Task: estimate the rev-vdW-DF2 result for the band of the bend of OH bonded to two Hf (the 2nd highest in wavenumber of 5 such; one mode per cell) at the reacting site after the step O-H* + TiCl4 → O-TiCl3* + HCl on hydroxylated m-HfO2(-111) (2.3 terminal OH and 2.3 μ-OH per nm²) (supercell cross-section 1.3 nm²) (remark: not checked against measurements; the product may have lower forms).
Answer: IR intensity per cell with the field normal to the surface 1.8 km/mol

Task: estimate the PBEsol result for the band of the rock of NH2 bonded to Si (2 modes per cell) at the reacting site after the step N-H* + HfCl4 → N-HfCl3* + HCl on Si(100)-(2×1) with 0.5 ML NH2 and 0.5 ML H (one of each on every dimer, NH2 all on one side of the row) (supercell cross-section 1.2 nm²) (remark: not checked against measurements; the product may have lower forms).
Answer: IR intensity per cell with the field normal to the surface 16 km/mol

Task: estimate the r2SCAN+rVV10 result for the band of the N-C stretch of CH3 bonded to N (mixed with the N-C stretch of CH2 bonded to C and N; the higher in wavenumber of 2 such; one mode per cell) at the reacting site after the step Hf(NEtMe)4 → Hf(NEtMe)3* + NEtMe* on bare β-Si3N4(0001) (1.5 nm² cell) (remark: not checked against measurements; the product may have lower forms).
Answer: IR intensity per cell with the field normal to the surface 24 km/mol

Q: What does rev-vdW-DF2 give for the band of the Si-O stretch of OH bonded to Si (mixed with the antisymmetric Si-O stretch of OH bonded to Si; bend of OH bonded to Si; the higher in wavenumber of 2 such; one mode per cell) on amorphous SiO2 with 4.1 OH per nm² (1.5 nm² cell) (remark: not checked against measurements; one small patch, and a learned potential made the glass)?
A: The IR intensity per cell with the field normal to the surface is 0.2 km/mol.

Q: What does PBEsol give for the band of the symmetric Si-C stretch of CH3 bonded to Si (mixed with the antisymmetric Al-N stretch of N bonded to three Al and Si; the lower in wavenumber of 2 such; one mode per cell) at the reacting site after the step SiMe3(NMe2) → SiMe3* + NMe2* on bare (10-10) surface of AlN (supercell cross-section 0.9 nm²) (remark: not checked against measurements; the product may have lower forms; rough, from few k-points)?
A: The total in-plane IR intensity per cell (both components added) is 130 km/mol.

Task: estimate the PBEsol result for the band of the bend of OH bonded to Ga (the lower in wavenumber of 2 such; one mode per cell) at the reacting site before the step O-ZrCl3* + H2O → O-ZrCl2(OH)* + HCl (earlier: ZrCl4 binds at O-H and loses Cl as HCl) on a-InGaZnO4 (6.9 OH/nm²) (supercell cross-section 1.2 nm²) (remark: not checked against measurements; one small patch, and a learned potential made the glass; other bonds also changed, which the equation doesn't show).
Answer: IR intensity per cell with the field normal to the surface 12 km/mol

Task: estimate the rev-vdW-DF2 result for the band of the antisymmetric W-O stretch of O bonded to Mo and two W (one mode per cell) at the reacting site after the step MoO2Cl2 → MoO2Cl* + Cl* on clean W(110) (supercell cross-section 1.1 nm²) (remark: not checked against measurements; the product may have lower forms).
Answer: IR intensity per cell with the field normal to the surface 0.9 km/mol

Q: What does rev-vdW-DF2 give for the band of the C-H stretch of CH bonded to two C and Ru (5 modes per cell) at the reacting site after the step RuCp2 → Ru(C5H5)* + C5H5* on clean Rh(111) (supercell cross-section 1.0 nm²) (remark: not checked against measurements; the product may have lower forms)?
A: The IR intensity per cell with the field normal to the surface is 1.7 km/mol.

Q: What does r2SCAN+rVV10 give for the band of the antisymmetric C-H stretch of CH3 bonded to N (6 modes per cell) at the reacting site after the step Ge-H* + Hf(NEtMe)4 → Ge-Hf(NEtMe)3* + HNEtMe on Ge(100)-(2×1), with one H on each dimer atom (1.3 nm² cell) (remark: not checked against measurements; the product may have lower forms)?
A: The IR intensity per cell with the field normal to the surface is 24 km/mol.

Q: What does PBEsol give for the band of the Hf-Cl stretch of Cl bonded to Hf (one mode per cell) at the reacting site after the step HfCl4 → HfCl3* + Cl* on adsorbate-free monoclinic ZrO2(-111) (supercell cross-section 1.3 nm²) (remark: not checked against measurements; the product may have lower forms; less sure, as it couples to atoms that were held)?
A: The IR intensity per cell with the field normal to the surface is 19 km/mol.

Q: What does rev-vdW-DF2 give for the band of the wag of NH2 bonded to two Mo (one mode per cell) at the reacting site after the step NH3 → NH2* + H* (NH3 dissociates at a bond to H) on Mo(110) with 0.5 ML O in threefold hollows, (2×1) (supercell cross-section 1.1 nm²) (remark: not checked against measurements; the product may have lower forms)?
A: The IR intensity per cell with the field normal to the surface is 0.0 km/mol.

Task: estimate the PBEsol result for the band of the O-H stretch of hydrogen-bonded OH bonded to two Al (the higher in wavenumber of 2 such; one mode per cell) at the reacting site after the step O-H* + O-HfCl3* → (O)2HfCl2* + HCl (earlier: HfCl4 binds at O-H and loses Cl as HCl) on OH-terminated α-Al2O3(0001) with 15.3 bridging OH nm⁻² (supercell cross-section 1.4 nm²) (remark: not checked against measurements; the product may have lower forms).
Answer: IR intensity per cell with the field normal to the surface 0.3 km/mol

Q: What does r2SCAN+rVV10 give for the band of the up-and-down vibration of H bonded to three Cu (one mode per cell) at the reacting site after the step aniline → NHPh* + H* (aniline dissociates at a bond to H) on clean Cu(111) (supercell cross-section 0.9 nm²) (remark: not checked against measurements; the product may have lower forms)?
A: The IR intensity per cell with the field normal to the surface is 1.2 km/mol.

Q: What does rev-vdW-DF2 give for the band of the antisymmetric C-H stretch of CH3 bonded to N (the lower in wavenumber of 2 such; one mode per cell) at the reacting site after the step SiMe3(NMe2) → SiMe3* + NMe2* on clean hexagonal La2O3(0001) (supercell cross-section 1.2 nm²) (remark: not checked against measurements; the product may have lower forms)?
A: The IR intensity per cell with the field normal to the surface is 27 km/mol.

Task: estimate the r2SCAN+rVV10 result for the band of the symmetric C-H stretch of CH3 bonded to Si (3 modes per cell) at the reacting site after the step SiMe3(NMe2) → SiMe3* + NMe2* on clean Ag(111) (supercell cross-section 1.2 nm²) (remark: not checked against measurements; the product may have lower forms).
Answer: IR intensity per cell with the field normal to the surface 37 km/mol

Q: What does PBEsol give for the band of the antisymmetric C-H stretch of CH3 bonded to N (2 modes per cell) at the reacting site before the step NMe2* + H* → HNMe2 (earlier: HNMe2 dissociates at a bond to H) on clean Ir(111) (supercell cross-section 1.0 nm²) (remark: not checked against measurements)?
A: The IR intensity per cell with the field normal to the surface is 0.0 km/mol.

Task: estimate the PBEsol result for the band of the umbrella of CH3 bonded to three Ru (one mode per cell) at the reacting site after the step InMe3 → InMe2* + Me* on clean Ru(0001) (supercell cross-section 1.0 nm²) (remark: not checked against measurements; the product may have lower forms).
Answer: IR intensity per cell with the field normal to the surface 13 km/mol